DFT (r2SCAN) gives PrAuSn (P63mc, #186) an electric field gradient Vzz at Au of 10.9 ×10²¹ V/m², an asymmetry parameter of the electric field gradient at Au of 0.00, a magnitude of CQ(Au) of 145 MHz and a max. NQR freq. (Au) of 72.3 MHz.
r²SCAN+rVV10 predicts that Pt2Bi5 (C2/c, #15) has an electric field gradient Vzz at Pt of -1.82 ×10²¹ V/m² and an asymmetry parameter of the electric field gradient at Pt of 0.32.
DFT (r2SCAN) predicts that Ag4Au2Bi3 (C2/m) has an electric field gradient Vzz at Au of 13.4 ×10²¹ V/m², an asymmetry parameter of the electric field gradient at Au of 0.13, a magnitude of CQ(Au) of 177 MHz and a max. NQR freq. (Au) of 88.7 MHz.
r²SCAN+rVV10 gives La4OsRhCl2 (P2/m, #10) an electric field gradient Vzz at Os of -20.3 ×10²¹ V/m², an asymmetry parameter of the electric field gradient at Os of 0.23, a magnitude of CQ(Os) of 422 MHz and a max. NQR freq. (Os) of 213 MHz.
DFT (r2SCAN) predicts that PtAuIn2 (P-3m1) has an electric field gradient Vzz at Pt of -25.6 ×10²¹ V/m², an asymmetry parameter of the electric field gradient at Pt of 0.00, an electric field gradient Vzz at Au of -38.8 ×10²¹ V/m², an asymmetry parameter of the electric field gradient at Au of 0.00, a magnitude of CQ(Au) of 513 MHz and a max. NQR freq. (Au) of 256 MHz.
DFT (r2SCAN) gives Ca2IrAl3 (P63/mmc) an electric field gradient Vzz at Ir of -11.5 ×10²¹ V/m² and an asymmetry parameter of the electric field gradient at Ir of 0.00.
DFT (r2SCAN) gives LiNd2OsO6 (P21/c, #14) an electric field gradient Vzz at Os of 3.13 ×10²¹ V/m² and an asymmetry parameter of the electric field gradient at Os of 0.75.
DFT (r2SCAN) gives Ca2AuP (P21/m, #11) an electric field gradient Vzz at Au of 31.9 ×10²¹ V/m², an asymmetry parameter of the electric field gradient at Au of 0.44, a magnitude of CQ(Au) of 422 MHz and a max. NQR freq. (Au) of 218 MHz.